Simulation summary

Calculations on Mg_Si-K_i in α-quartz silica in P3_221 with HSE (remark: shallow levels aren't counted) yield a lowest stable charge of -1 e.

Calculations on Cl_Te-Cl_Te in ZnTe (zinc telluride) with HSE (remark: the host may rearrange around Cl_Te–Cl_Te(-2); shallow levels aren't counted) yield a lowest stable charge of -2 e.

With HSE, we obtain for Hf_Si-V_Si in beta-silicon nitride in P6_3/m (remark: Hf_Si–v_Si(-4) may not be converged; Hf_Si–v_Si can rearrange into a lower defect; shallow levels aren't counted) a lowest stable charge of -4 e.

With HSE, we obtain for Ga_Hf-W_Hf in HfZrO4 (HZO) in Pc (ordered alloy phase) (remark: some electrons of Ga_Hf–W_Hf(-7) may be the host's own; Ga_Hf–W_Hf(-7) may not be converged; the host may rearrange around Ga_Hf–W_Hf(-7); a level of Ga_Hf–W_Hf may be missing; shallow levels aren't counted) a lowest stable charge of -7 e.

Calculations on In_Ga-F_i in GaN (gallium nitride) with HSE (remark: In_Ga–F_i can rearrange into a lower defect; shallow levels aren't counted) yield a lowest stable charge of -1 e.

Calculations on Ga_Zn-N_O in InGaZnO4 (IGZO) in P2/m (ordered alloy phase) with HSE (remark: shallow levels aren't counted) yield a lowest stable charge of 0 e.

Calculations on Al_Hf-La_Hf in HfO2 (hafnium oxide) in Pca2_1 with HSE (remark: shallow levels aren't counted) yield a lowest stable charge of -2 e.

With HSE, we obtain for the point defect Y_Ge in α-quartz germanium dioxide in P3_121 (remark: Y_Ge can rearrange into a lower defect; shallow levels aren't counted) a lowest stable charge of -1 e.

Calculations on Cl_S-Se_S in 2H-molybdenum disulfide with HSE (remark: Cl_S–Se_S(0) has its parts in two layers; shallow levels aren't counted) yield a lowest stable charge of 0 e.

With HSE, we obtain for La_Zr-Nb_Zr in monoclinic zirconia in P2_1/c (remark: shallow levels aren't counted) a lowest stable charge of -2 e.

Calculations on Ga_Ti-Mg_Ti in rutile (titanium dioxide) with HSE (remark: sensitive to the host's soft mode; shallow levels aren't counted) yield a lowest stable charge of -3 e.

With HSE, we obtain for As_Si-H_i in zinc-blende GeSi in F-43m (ordered alloy phase) (remark: As_Si–H_i(0) can rearrange into a lower defect; As_Si–H_i can rearrange into a lower defect; shallow levels aren't counted) a lowest stable charge of 0 e.

With HSE, we obtain for Sn_Zn-V_O in ZnO (zinc oxide) (remark: shallow levels aren't counted) a lowest stable charge of 2 e.

Calculations on Na_Cd-Na_Cd in CdTe (cadmium telluride) with HSE (remark: shallow levels aren't counted) yield a lowest stable charge of -2 e.

Calculations on Sb on Si's site next to interstitial Cl in diamond cubic Si in Fd-3m with HSE (remark: shallow levels aren't counted) yield a lowest stable charge of 0 e.

With HSE, we obtain for N_B-V_B in h-boron nitride in P6_3/mmc (remark: the host may rearrange around N_B–v_B(-3); N_B–v_B(-3) may not be converged; shallow levels aren't counted) a lowest stable charge of -3 e.